compound & space group & case & method & remark & result \\
\hline
C15 Co$_{2}$Zr & Fd$\bar{3}$m, No. 227 & - & RPBE & - & net magnetic moment 0.32 μB/atom \\
trigonal Pt$_{3}$TeSe$_{5}$ & P3m1, No. 156 & +1.6% (0001) biaxial strain & LDA & doubtful & density of states within about 0.2 eV of the Fermi level 0.364 states/eV per atom \\
rhombohedral NbTaAg$_{2}$O$_{6}$ & R3, No. 146 & +2.4% (11$\bar{2}$0) biaxial strain & PBEsol & - & energy relative to the unstrained cell 8.960 meV/atom; mean in-plane stress, positive in tension 4.920 GPa \\
BiSbS$_{3}$ & - & 2D slab & HSE06@PBE & doubtful & ionization energy 6.56 eV \\
rhombohedral TiPbCSe & R3m, No. 160 & +0.75% (0001) biaxial strain & rev-vdW-DF2 & - & energy relative to the unstrained cell 0.554 meV/atom; mean in-plane stress, positive in tension 0.534 GPa \\
tetragonal NbBa$_{2}$ScO$_{6}$ & P4/mmm, No. 123 & - & B3LYP+D3(BJ)-ATM & - & theoretical smallest direct gap 2.292 eV \\
monoclinic Ti$_{2}$NbTa$_{3}$C$_{6}$ & C2, No. 5 & at 5 GPa & r2SCAN & - & density of states within about 0.4 eV of the Fermi level 0.291 states/eV per atom \\
cubic perovskite rubidium trifluorozincate & - & - & PW91 & - & theoretical smallest direct gap 4.850 eV \\
Li2Au3Cl6 & C2/m & - & PBE & - & volume 24.8 Å³/atom \\
orthorhombic FeCuRbF$_{5}$ & Imma, No. 74 & - & PBE+U & - & volume 15.9 Å³/atom \\
tetragonal barium titanium oxide & P4mm, No. 99 & +0.75% (100) biaxial strain & PET-MAD-S 1.6 (machine-learned potential) & - & energy relative to the unstrained cell 0.986 meV/atom; mean in-plane stress, positive in tension 1.570 GPa \\
orthorhombic Nb$_{5}$TaAs$_{2}$P$_{4}$ & Imm2, No. 44 & +0.5% (001) biaxial strain & SevenNet-l3i5 (machine-learned potential) & - & energy relative to the unstrained cell 0.877 meV/atom; mean in-plane stress, positive in tension 1.674 GPa \\